Crystal & Symmetry & Case & Theory & Remark & Surface energy [J/m^2] \\
\hline
Rb$_{2}$CaBr$_{4}$(001) & No. 12 & 8.1 Å thick layer & DFT (LDA) & doubtful: it includes the strain energy of another functional's geometry & 0.18 \\
NaMn3O6 & C2/m & (010) surface, 12.6 Å film & SevenNet-0 (machine-learned potential) & - & 0.93 \\